Calculated properties

Pca2₁ ZrO2 with 3.12% Zn on cation sites, compensated by vacancies on 1.56% of O sites, (001) film, +2% biaxial strain, Zr31ZnO63 SQS cell, single domain, axis 1 = long axis, axis 3 ∥ P (fluorite reference) by DFT (LDA) (remark: not checked against measurements) -> piezoelectric modulus d33,f of a laterally clamped film along the surface normal -6.35 pm/V
Sn-doped polar orthorhombic HfO2 (Pca2₁) with Sn on 6.25% of cation sites, (001) film, 0% biaxial strain, Hf30Sn2O64 SQS cell, single domain, axis 1 = long axis, axis 3 ∥ P (fluorite reference) by DFT-r2SCAN (remark: not checked against measurements) -> piezoelectric modulus d33,f of a laterally clamped film along the surface normal -4.12 pm/V
polar orthorhombic (Pca21) Hf0.5Zr0.5O2 with La on 12.5% of the cation sites and Mo on 6.25% of the cation sites, stress-free, one quasi-random Hf13Zr13La4Mo2O64 cell, single domain, axis 1 the long one and 3 along the polarization as counted from fluorite by DFT (LDA) (remark: not checked against measurements) -> d33,f of a substrate-clamped film along the c axis -5.53 pm/V
polar orthorhombic HfO2 (space group Pca2_1) with 9.38% of the cations replaced by Sc and 9.38% by V, zero stress, single Hf26Sc3V3O64 SQS, single domain, axis 1 ∥ long axis, axis 3 ∥ P (fluorite reference) by DFT-PBEsol (remark: not checked against measurements; functionals disagree widely) -> d33,f of a substrate-clamped film along the c axis -4.54 pm/V
Zn/Hf co-substituted wurtzite GaN with cation-site fractions of 8.33% Zn and 8.33% Hf, (0001) film, +2% epitaxial strain, one Ga40Zn4Hf4N48 SQS supercell, single-domain state by DFT (LDA) (remark: the same calculation in r2SCAN+rVV10 missed its lab check) -> piezoelectric modulus d33,f of a laterally clamped film along the surface normal 5.23 pm/V
polar orthorhombic (Pca21) ZrO2 with Ca on 6.25% of the cation sites and compensating vacancies on 3.12% of the O sites, (001) film at 0% biaxial strain, one quasi-random Zr30Ca2O62 cell, single domain, axis 1 the long one and 3 along the polarization as counted from fluorite by DFT-PBEsol (remark: not checked against measurements; the polar phase is strongly distorted) -> piezoelectric modulus d33,f of a laterally clamped film along the surface normal 0.48 pm/V
Pca2₁ ZrO2 with 12.5% Sc on cation sites, compensated by vacancies on 3.12% of O sites, (001) film, +2% biaxial strain, Zr28Sc4O62 SQS cell, single domain, axis 1 = long axis, axis 3 ∥ P (fluorite reference) by r²SCAN+rVV10 (remark: not checked against measurements; the polar phase is strongly distorted) -> piezoelectric modulus d33,f of a laterally clamped film along the surface normal -4.35 pm/V
Si-doped polar orthorhombic Hf0.25Zr0.75O2 (Pca2₁) with Si on 6.25% of cation sites, zero stress, single Zr23Hf7Si2O64 SQS, single domain, axis 1 ∥ long axis, axis 3 ∥ P (fluorite reference) by DFT (LDA) (remark: not checked against measurements; a more distorted form of the stress-free polar phase is lower) -> d33,f of a substrate-clamped film along the c axis -5.39 pm/V